First-principles data

Q: What does HSEsol give for LaSc3S6 (lanthanum scandium sulfide) [Imm2]?
A: The calculated lowest direct bandgap is 1.869 eV.

Task: estimate the HSE06 result for GeHf2C2Sn [I-4m2].
Answer: calculated bandgap 0.00 eV

Task: estimate the GFN1-xTB (tight binding) result for TiSi4C5 [R3m] (uniaxial strain ∥ [1-100]: +2%, transverse dimensions constant).
Answer: electron effective mass m* 1.45 m_0

Q: What does vdW-DF give for LaNiCoSn2 [P4/nmm] (remark: doubtful: it includes the strain energy of another functional's geometry)?
A: The formation enthalpy is -0.31 eV atom⁻¹.

Task: estimate the r²SCAN result for SrTa2O6 [C2/m] (+1.5% biaxial strain in the (100) plane, other dimensions held).
Answer: electron effective mass m* 1.19 m_0

Task: estimate the r2SCAN0 result for YLuH2O2S2 [Pm].
Answer: calculated lowest direct bandgap 5.332 eV

Q: What does r2SCAN0 give for Pb5MgSe3Te3 [P3m1]?
A: The calculated lowest direct bandgap is 1.865 eV.

Task: estimate the HSE06 result for SrTaH7 (strontium tantalum hydride) [P2_1/m] (at 3 gigapascals).
Answer: longest center-to-vertex distance in the Ta coordination polyhedron 2.021 angstrom and volume change -5.575 %

Task: estimate the r²SCAN result for Ba2PbSe4 [I4/mmm].
Answer: ρ_calc 5.553 g/cm^3, mean NN distance 2.858 angstrom, a-axis lattice constant 5.399 angstrom, lattice parameter c 16.37 angstrom and ⟨d⟩ from the Pb site to its 6 NNs 2.727 angstrom

Q: What does r²SCAN give for ZnTlGaSe2Te2 [C2]?
A: The formation enthalpy is -0.48 eV atom⁻¹.

Task: estimate the r2SCANh result for Cd4Zn2S3Te3 [P3m1].
Answer: calculated bandgap 1.08 eV

Q: What does PBEsol+SOC give for CsMnBiCl6 (cesium manganese bismuth chloride) [P312]?
A: The net spin moment is 0.56 μB per atom.